First-principles data

gaseous Sb(SiMe3)2 (name: bis(trimethylsilyl)antimony) was studied in binary-encounter-Bethe (BEB) theory on Hartree-Fock orbitals with an ωB97M-V threshold (remark: this method missed its lab check), where its peak total electron-impact ionization cross section equals 29.1 Å².

gaseous Pt(CO)3(SMe2) (name: tricarbonyl(dimethyl sulfide)platinum) was studied in binary-encounter-Bethe (BEB) theory on Hartree-Fock orbitals with an ωB97M-V threshold (remark: not checked against measurements), where its peak total electron-impact ionization cross section equals 22.3 Å² and its electron energy at the peak of the ionization cross section equals 82 eV.

gaseous CoCl(CO)3 (name: tricarbonylchlorocobalt) was studied in binary-encounter-Bethe (BEB) theory on G0W0 levels//ωB97X-D3(BJ) (remark: not checked against measurements; a ground state's spin is unsure), where its peak total electron-impact ionization cross section equals 15.4 Å² and its electron energy at the peak of the ionization cross section equals 98 eV.

gaseous Ta(NMe2)5 (name: pentakis(dimethylamido)tantalum (PDMAT)) was studied in binary-encounter-Bethe (BEB) theory on G0W0 levels//ωB97X-D3(BJ) (remark: not checked against measurements), where its peak total electron-impact ionization cross section equals 51.2 Å² and its electron energy at the peak of the ionization cross section equals 72 eV.

gaseous P(SMe)3 (name: tris(methanethiolato)phosphine) was studied in binary-encounter-Bethe (BEB) theory on Hartree-Fock orbitals with an ωB97M-V threshold (remark: this method missed its lab check), where its peak total electron-impact ionization cross section equals 23.1 Å².

Within binary-encounter-Bethe (BEB) theory on G0W0 levels//ωB97X-D3(BJ), gaseous GeMe3(NCO) (name: (isocyanato)trimethylgermane) (remark: this method missed its lab check) is found to have a peak total electron-impact ionization cross section of 17.4 Å².

gaseous Rh(thd) (name: (2,2,6,6-tetramethyl-3,5-heptanedionato)rhodium) was studied in binary-encounter-Bethe (BEB) theory on G0W0 levels//ωB97X-D3(BJ) (remark: not checked against measurements; a ground state's spin is unsure; spin-contaminated), where its peak total electron-impact ionization cross section equals 42.2 Å² and its electron energy at the peak of the ionization cross section equals 74 eV.

gaseous AlCl(PH3) (name: chloro(phosphine)aluminium) was studied in binary-encounter-Bethe (BEB) theory on G0W0 levels//ωB97X-D3(BJ) (remark: this method missed its lab check), where its peak total electron-impact ionization cross section equals 12.7 Å².

gaseous AlF2 (name: aluminium difluoride) was studied in binary-encounter-Bethe (BEB) theory on Hartree-Fock orbitals with an ωB97M-V threshold (remark: this method missed its lab check), where its peak total electron-impact ionization cross section equals 4.35 Å².

gaseous MnCp2 (name: bis(cyclopentadienyl)manganese) was studied in binary-encounter-Bethe (BEB) theory on G0W0 levels//ωB97X-D3(BJ) (remark: not checked against measurements; a ground state's spin is unsure), where its peak total electron-impact ionization cross section equals 29.3 Å² and its electron energy at the peak of the ionization cross section equals 74 eV.

gaseous W(CO)4(py) (name: tetracarbonyl(pyridine)tungsten) was studied in binary-encounter-Bethe (BEB) theory on Hartree-Fock orbitals with an ωB97M-V threshold (remark: not checked against measurements), where its peak total electron-impact ionization cross section equals 27.7 Å² and its electron energy at the peak of the ionization cross section equals 82 eV.

Within binary-encounter-Bethe (BEB) theory on G0W0 levels//ωB97X-D3(BJ), gaseous PH2 (name: phosphorus dihydride) (remark: this method missed its lab check) is found to have a peak total electron-impact ionization cross section of 4.76 Å².

gaseous Fe(CO)5 (name: pentacarbonyliron) was studied in binary-encounter-Bethe (BEB) theory on G0W0 levels//ωB97X-D3(BJ) (remark: not checked against measurements), where its peak total electron-impact ionization cross section equals 18.3 Å² and its electron energy at the peak of the ionization cross section equals 99 eV.

Within binary-encounter-Bethe (BEB) theory on G0W0 levels//ωB97X-D3(BJ), gaseous WH2Cl3 (name: trichlorodihydridotungsten) (remark: not checked against measurements; a structure keeps a stray imaginary mode) is found to have a peak total electron-impact ionization cross section of 16.3 Å² and an electron energy at the peak of the ionization cross section of 68 eV.

gaseous SiMe3(vinyl) (name: vinyltrimethylsilane) was studied in binary-encounter-Bethe (BEB) theory on Hartree-Fock orbitals with an ωB97M-V threshold (remark: this method missed its lab check), where its peak total electron-impact ionization cross section equals 16.7 Å².

Within binary-encounter-Bethe (BEB) theory on G0W0 levels//ωB97X-D3(BJ), gaseous Ga(NH3) (name: amminegallium) (remark: this method missed its lab check) is found to have a peak total electron-impact ionization cross section of 8.33 Å².